DFT results

HSE06+BSE gives Ca2SF2 (I4/mmm, No. 139) a binding energy Eb of the lowest-energy direct exciton of 0.663 eV, an EX (lowest bright state) of 3.956 eV and a BSE refractive index at 589 nm of 2.142.
HSE06+BSE predicts that In2ZrF6 (P-3m1, No. 164) ((0001) plane strained biaxially by -1.2%) has a binding energy Eb of the lowest-energy direct exciton of 0.733 eV, an EX (lowest bright state) of 3.553 eV and a BSE refractive index at 589 nm of 2.241.
HSE06+BSE gives LiMgTlF4 (I4mm, No. 107) a binding energy Eb of the lowest-energy direct exciton of 1.067 eV, an EX (lowest bright state) of 3.725 eV and a BSE refractive index at 589 nm of 1.820.
Measurements on Zn2SiO4 (willemite) find a refractive index of 1.691 (natural mineral). HSE06+BSE gives Zn2SiO4 (zinc orthosilicate) (I-42m, No. 121) a binding energy Eb of the lowest-energy direct exciton of 0.542 eV, an EX (lowest bright state) of 4.586 eV and a BSE refractive index at 589 nm of 1.758.
HSE06+BSE predicts that ordered NaBr0.25Cl0.75 (Amm2, No. 38) (in the Ag4BrCl3 lattice) has a binding energy Eb of the lowest-energy direct exciton of 1.157 eV, an EX (lowest bright state) of 4.678 eV and a BSE refractive index at 589 nm of 1.682.
HSE06+BSE predicts that scheelite-type lanthanum orthoarsenate (under 1.5 GPa pressure) (remark: doubtful) has a binding energy Eb of the lowest-energy direct exciton of 0.801 eV, an EX (lowest bright state) of 5.618 eV and a BSE refractive index at 589 nm of 1.973.
HSE06+BSE gives CdSnF6 (Fm-3m, No. 225) (in the CaSnF6 lattice) a binding energy Eb of the lowest-energy direct exciton of 1.437 eV and a BSE refractive index at 589 nm of 1.500.
HSE06+BSE predicts that KYO2 (P63/mmc) has a binding energy Eb of the lowest-energy direct exciton of 0.854 eV, an EX (lowest bright state) of 5.100 eV and a BSE refractive index at 589 nm of 1.946.
G0W0+BSE gives ordered ZrSi0.5Ge0.5O4 (I-4m2, No. 119) ((110) plane strained biaxially by +1%) a binding energy Eb of the lowest-energy direct exciton of 0.807 eV, an EX (lowest bright state) of 6.668 eV and a BSE refractive index at 589 nm of 2.035.
HSE06+BSE predicts that ZrSnO4 (I-4m2) (+1.6% biaxial strain in the (001) plane) has a binding energy Eb of the lowest-energy direct exciton of 0.439 eV, an EX (lowest bright state) of 4.646 eV and a BSE refractive index at 589 nm of 2.093.
HSE06+BSE gives Fr2AsOF5 (I4mm, No. 107) a binding energy Eb of the lowest-energy direct exciton of 2.843 eV and an EX (lowest bright state) of 2.391 eV.
G0W0+BSE predicts that GaCl3 (gallium chloride) (P-1, No. 2) (under 3 GPa pressure) has a binding energy Eb of the lowest-energy direct exciton of 0.891 eV, an EX (lowest bright state) of 5.580 eV and a BSE refractive index at 589 nm of 1.897.
HSE06+BSE gives KZn2BO3Cl2 (R32) (+0.75% biaxial strain in the (0001) plane) a binding energy Eb of the lowest-energy direct exciton of 1.109 eV, an EX (lowest bright state) of 4.832 eV and a BSE refractive index at 589 nm of 1.676.
HSE06+BSE predicts that ordered Ga0.5Al0.5BN2 (R3m, No. 160) (under 10 GPa pressure) has a binding energy Eb of the lowest-energy direct exciton of 0.468 eV, an EX (lowest bright state) of 4.545 eV and a BSE refractive index at 589 nm of 2.208.
HSE06+BSE gives LuTiSbO6 (P312) (remark: doubtful) a binding energy Eb of the lowest-energy direct exciton of 0.916 eV, an EX (lowest bright state) of 3.690 eV and a BSE refractive index at 589 nm of 2.162.
HSE06+BSE gives Ca2WSeO8 (I-4, No. 82) a binding energy Eb of the lowest-energy direct exciton of 1.613 eV, an EX (lowest bright state) of 4.446 eV and a BSE refractive index at 589 nm of 1.960.
HSE06+BSE gives Mg3ZnO4 (R-3m) (+0.8% uniaxial strain along [1-100]) a binding energy Eb of the lowest-energy direct exciton of 0.571 eV and a BSE refractive index at 589 nm of 1.902.
HSE06+BSE predicts that ordered Mg0.8Zn0.2O (I4/mmm, No. 139) (under 12 GPa pressure) has a binding energy Eb of the lowest-energy direct exciton of 0.478 eV, an EX (lowest bright state) of 5.731 eV and a BSE refractive index at 589 nm of 1.842.
Experimentally, SrP2O6 (amorphous) has a refractive index of 1.5614 (at 546 nm, metaphosphate glass). HSE06+BSE gives SrP2O6 (strontium metaphosphate) (P-31m, No. 162) a binding energy Eb of the lowest-energy direct exciton of 0.785 eV and a BSE refractive index at 589 nm of 1.817.
When BN (P63/mmc) is measured, the exciton binding energy is 130 meV (hexagonal) and the refractive index is 1.952 (3-coordinated, at 589 nm, mean over crystal directions). HSE06+BSE predicts that hexagonal boron nitride has a binding energy Eb of the lowest-energy direct exciton of 0.850 eV, an EX (lowest bright state) of 5.195 eV and a BSE refractive index at 589 nm of 2.187.